DFT results

| Formula | Symmetry | Case | Functional | Remark | Result |
|---|---|---|---|---|---|
| dried a-SiO2 slab with a free OH coverage of 1.4 nm⁻² and strained Si exposed at the surface | - | surface Si atom (bonded to 4 O, and to S of the adsorbate; 1.5 Å below the adsorbate-free surface's top heavy atom) beside intact adsorbed PhSH, adsorption density 0.69 nm⁻² | r²SCAN on r²SCAN+rVV10 geometries | one small patch, and a learned potential made the glass; the surface is metastable, as it has a lower form | initial-state Bader charge of Si (no core hole) 3.16 e; net Bader charge of the core-ionized silicon atom, core-hole charge included 3.04 e |
| adsorbate-free Rh (111) facet | - | Si atom (in H3NSi3; bonded to H and N, and to 3 Rh of the surface; one of 3 alike) of reacted trisilylamine (split into H3NSi3 (on Rh) and 6 × H (on Rh)), adsorption density 1.01 nm⁻² | r²SCAN on r²SCAN+rVV10 geometries | other products may be lower | initial-state Bader charge of Si (no core hole) 2.08 e; net Bader charge of the core-ionized silicon atom, core-hole charge included 1.06 e; screening electrons gained by the adsorbate with the core hole (Bader count, which overstates charge transfer) 1.65 |
| pristine p(2×2)-reconstructed Si(100) with buckled dimers | - | surface Si atom (bonded to 3 Si, and to O of the adsorbate; 0.4 Å below the adsorbate-free surface's top heavy atom) beside intact adsorbed CO2, adsorption density 0.85 nm⁻² | r²SCAN on r²SCAN+rVV10 geometries | - | initial-state Bader charge of Si (no core hole) 0.53 e; net Bader charge of the core-ionized silicon atom, core-hole charge included -0.38 e |
| beta-silicon nitride | No. 176 | interstitial Ag atom, charge -1, atom: Si with 4 N at 1.78 to 1.83 Å, 2.5 Å from the defect | r²SCAN | - | ground-state partial charge on silicon from Bader analysis 2.89 e; Δq_Bader(Si) relative to the pristine bulk -0.19 e |
| 4H-SiC | P63mc | interstitial F next to interstitial O, 4H polytype, charge +1, on the C site with 4 Si at 1.88 to 1.90 Å | r²SCAN | - | Bader atomic charge at a single Si site (distance to defect centre: 3.0 Å) 2.72 e; Bader atomic charge at a single Si site (distance to defect centre: 3.1 Å) 2.71 e; C Bader charge (mean of 2 atoms, 3.1 Å from defect centre) -2.71 e; C Bader charge (mean of 2 atoms, 3.5 Å from defect centre) -2.74 e; Bader atomic charge at a single C site (distance to defect centre: 3.8 Å) -2.70 e; Bader atomic charge at a single Si site (distance to defect centre: 5.5 Å) 2.70 e |
| bare Co(0001) | - | Si atom (in SiH3; bonded to 3 H, and to 3 Co of the surface) of reacted SiH4 (split into SiH3 (on Co) and H (on Co)), coverage 1.19 per nm² | r²SCAN on r²SCAN+rVV10 geometries | other products may be lower | initial-state Bader charge of Si (no core hole) 1.65 e; net Bader charge of the core-ionized silicon atom, core-hole charge included 0.48 e; screening electrons gained by the adsorbate with the core hole (Bader count, which overstates charge transfer) 1.22 |
| (111)-oriented CoSi2 with a bare surface ending in the atomic planes Si, Co, Si | - | surface Si atom (bonded to 3 Co and Si, and to C of the adsorbate; level with the adsorbate-free surface's top heavy atom) beside intact adsorbed MgCp2, adsorption density 0.91 nm⁻² | r²SCAN on r²SCAN+rVV10 geometries | partly dissociated, with a bond stretched by over 18% | initial-state Bader charge of Si (no core hole) 0.71 e; net Bader charge of the core-ionized silicon atom, core-hole charge included -0.23 e |
| Si2N2O | Cmc21 | B on Si's site next to a vacancy of O, charge +1 | r²SCAN | the vacancy's electrons may be shared out unevenly | q_Bader(Si) for one atom 3.2 Å from the defect center (higher of 2 distinct values at this distance) 3.12 e; Bader atomic charge at a single O site (distance to defect centre: 3.3 Å) -1.64 e; Bader atomic charge at a single Si site (distance to defect centre: 3.4 Å) 3.12 e; Bader atomic charge at a single N site (distance to defect centre: 3.4 Å) -2.31 e; N Bader charge (mean of 2 atoms, 3.6 Å from defect centre) -2.28 e; Bader atomic charge at a single N site (distance to defect centre: 3.8 Å) -2.28 e |
| GaSb | F-43m | Si on Ga's site at the antiphase boundary on (110), charge +1 | r²SCAN (VASP) | - | silicon Bader net charge at the nearest site to the fault plane 0.1 e; distance from Si on the site closest to the fault plane to its nearest Ga neighbor 2.458 Å; off-center displacement of Si at the site closest to the fault plane 0.04 Å; Bader charge of Si far from the fault 0.2 e; shortest Si–Sb bond length far from the fault 2.623 Å; distance of the Si atom from its ideal site in the bulk-like region far from the fault 0.01 Å |
| bare, unpassivated (001) surface of the C54 polymorph of TiSi2 | - | surface Si atom (bonded to 2 Si and 4 Ti, and to Ga of the adsorbate; 0.1 Å below the adsorbate-free surface's top heavy atom) beside intact adsorbed GaMe3, adsorption density 0.64 nm⁻² | r²SCAN on r²SCAN+rVV10 geometries | the thin slab distorts; the surface is metastable, as it has a lower form; at best metastable, as a reacted form is lower | initial-state Bader charge of Si (no core hole) -0.67 e; net Bader charge of the core-ionized silicon atom, core-hole charge included -1.22 e |
| bare TiN(100) | - | Si atom (bonded to H and 3 N, and to N of the surface) of intact adsorbed SiH(NMe2)3, coverage 0.86 per nm² | r²SCAN on r²SCAN+rVV10 geometries | - | initial-state Bader charge of Si (no core hole) 2.98 e |
| Ru(0001) with one hcp-bound O atom per four top-layer Ru atoms (2×2 periodicity) | - | Si atom (bonded to H and 3 C) of intact adsorbed SiHMe3, adsorption density 0.99 nm⁻² | r²SCAN on r²SCAN+rVV10 geometries | at best metastable, as a reacted form is lower | initial-state Bader charge of Si (no core hole) 2.74 e; net Bader charge of the core-ionized silicon atom, core-hole charge included 1.74 e; screening electrons gained by the adsorbate with the core hole (Bader count, which overstates charge transfer) 0.44 |
| amorphous SiO2 between Ru(0001) electrodes with 1.1 more O per nm² | - | Si atom (bonded to 4 O at 1.62 to 1.67 Å; 5.0 Å into the amorphous SiO2 from the electrode's outer plane) in a stack | r²SCAN | one small model of the interface | ground-state atoms-in-molecules (AIM) charge on Si 3.32 e; number of electrons gained by the core-ionized atom in bands within ~1 eV of E_F 0.05 |
| HfSiO4 (hafnium orthosilicate) | No. 141 | Sb dopant on a Hf site, charge +1, atom: Si with 4 O at 1.62 to 1.66 Å, 3.6 Å from the defect | r²SCAN | - | ground-state partial charge on silicon from Bader analysis 3.19 e; Δq_Bader(Si) relative to the pristine bulk 0.00 e |
| Cl/Si0.5Ge0.5(100)-(2×1) with two Cl per dimer, one on each atom | - | surface Si atom (bonded to Cl, Si and 2 Ge; 2.1 Å below the surface's top heavy atom; one of 2 alike) | r²SCAN on r²SCAN+rVV10 geometries | one random arrangement of the alloy | initial-state Bader charge of Si (no core hole) 0.92 e; net Bader charge of the core-ionized silicon atom, core-hole charge included -0.06 e |
| a-Al2O3 (7.2 F/nm²) | - | Si atom (bonded to 3 H and N) of intact adsorbed SiH3(NiPr2), adsorption density 0.90 nm⁻² | r²SCAN on r²SCAN+rVV10 geometries | one small patch, and a learned potential made the glass; the surface is metastable, as it has a lower form; a bond of the surface opens | initial-state Bader charge of Si (no core hole) 2.71 e; net Bader charge of the core-ionized silicon atom, core-hole charge included 1.95 e; screening electrons gained by the adsorbate with the core hole (Bader count, which overstates charge transfer) 0.10 |
| clean NiAl(110) slab | - | Si atom (bonded to H and 3 C) of intact adsorbed SiHMe3, adsorption density 1.08 nm⁻² | r²SCAN on r²SCAN+rVV10 geometries | - | initial-state Bader charge of Si (no core hole) 2.72 e; net Bader charge of the core-ionized silicon atom, core-hole charge included 1.65 e; screening electrons gained by the adsorbate with the core hole (Bader count, which overstates charge transfer) 0.46 |
| NiSi(010) (clean surface, Pnma indexing, b = shortest axis) | - | surface Si atom (bonded to H, 4 Ni and Si; 0.1 Å above the adsorbate-free surface's top heavy atom) beside reacted H2S (split into SH (on Si) and H (on Si)), adsorption density 0.89 nm⁻² | r²SCAN on r²SCAN+rVV10 geometries | the thin slab distorts; the surface is metastable, as it has a lower form; other products may be lower | initial-state Bader charge of Si (no core hole) 0.86 e; net Bader charge of the core-ionized silicon atom, core-hole charge included -0.06 e |
| Mo(110), with half a layer of O in threefold hollows (2×1) | - | Si atom (bonded to 3 C and Cl) of intact adsorbed SiMe3Cl, coverage 0.89 per nm² | r²SCAN on r²SCAN+rVV10 geometries | at best metastable, as a reacted form is lower | initial-state Bader charge of Si (no core hole) 2.78 e; net Bader charge of the core-ionized silicon atom, core-hole charge included 1.77 e; screening electrons gained by the adsorbate with the core hole (Bader count, which overstates charge transfer) 0.48 |
| amorphous SiO2 between TiN(001) electrodes with 1.7 more O per nm² | - | Si atom (bonded to 3 O at 1.59 to 1.74 Å and 1 Si at 2.36 Å; 1.4 Å from the defect's centre; 2.9 Å into the amorphous SiO2 from the electrode's outer plane) at an O vacancy (3.8 Å into the amorphous SiO2 from the electrode's outer plane) in a stack | r²SCAN | one small model of the interface | ground-state atoms-in-molecules (AIM) charge on Si 2.54 e; number of electrons gained by the core-ionized atom in bands within ~1 eV of E_F 0.07 |
| baddeleyite-type hafnia | - | pair made of a Si dopant on a Hf site and a N dopant on an O site, charge +3, on the O site with 3 Hf at 2.04 to 2.14 Å, atom: Si with 4 O at 1.71 to 1.80 Å and 1 N at 1.82 Å, part of the defect | r²SCAN | - | ground-state partial charge on silicon from Bader analysis 3.16 e |
| Au (gold) | No. 225 | Si on Au's site at the top of the slip by 1/6[11-2] on (111) | r²SCAN | - | silicon Bader net charge at the nearest site to the fault plane 0.61 e; d_min(Si–X) at the site nearest the fault plane, X = any neighboring atom 2.724 Å; Bader charge of Si far from the fault 0.55 e; shortest interatomic distance to Si at a site far from the fault 2.882 Å; ΔV_rel at a site remote from the fault plane -2.0 Å^3 |
| OH-terminated amorphous InGaZnO4 (6.9 OH nm⁻²) | - | Si atom (in Cl2HSi; bonded to H and 2 Cl, and to O of the surface) of reacted SiHCl3 (split into Cl2HSi (on O) and Cl (on Ga)), adsorption density 0.86 nm⁻² | r²SCAN on r²SCAN+rVV10 geometries | one small patch, and a learned potential made the glass; the surface is metastable, as it has a lower form; other products may be lower | initial-state Bader charge of Si (no core hole) 2.90 e; net Bader charge of the core-ionized silicon atom, core-hole charge included 2.47 e; screening electrons gained by the adsorbate with the core hole (Bader count, which overstates charge transfer) 0.31 |
| clean RuAl(110) slab | - | Si atom (in C6H15O3Si; bonded to 3 O, and to Ru of the surface) of reacted Si(OEt)4 (split into C6H15O3Si (on Al and Ru) and C2H5O (on Al and Ru)), adsorption density 1.00 nm⁻² | r²SCAN on r²SCAN+rVV10 geometries | other products may be lower | initial-state Bader charge of Si (no core hole) 2.32 e; net Bader charge of the core-ionized silicon atom, core-hole charge included 2.00 e; screening electrons gained by the adsorbate with the core hole (Bader count, which overstates charge transfer) 1.08 |